formula, symmetry, functional, real permittivity ε′ at 633 nm, imaginary permittivity ε″ at 633 nm
YbAgGe, P-62m, r2SCAN, 7.3, 15
Hf4Pd15Al, P4/mmm, r2SCAN, 25, 33
YbSiO3, #221, r2SCAN, 4.5, 0.99
Al6ZnMg, #38, r2SCAN, -40, 34
Sn3Ir2Zr3, #189, r2SCAN, 0.82, 21
Fe4Co, I4/mmm, r2SCAN, -1.7, 20
BiPd5As, #123, r2SCAN, -3.9, 23
CaLa2Pt, R3m, r2SCAN, -6.2, 11
CrMoWNb, #216, r2SCAN, 3.5, 26
La8As4Se3S, R-3m, r2SCAN+rVV10, 5.5, 1.2
SnAg2Mg2, #127, r2SCAN, -29, 17
Ta5Mo4Ir, P4/mmm, r2SCAN, -4.0, 25
SnInPtCa, #36, r2SCAN, 0.03, 17
GaGe2Bi, I-42d, r2SCAN+rVV10, 9.3, 14
ScZr6In, P4/mmm, r2SCAN, -7.1, 22
Bi3Au8Sr, #160, r2SCAN, -4.0, 29